δ-WN (P-6m2), (11-20) surface, 5.7 Å film | PBEsol | electron work function: 4.49 eV [measured: WN (phase not stated): work function 5 eV (capacitor top electrode material)]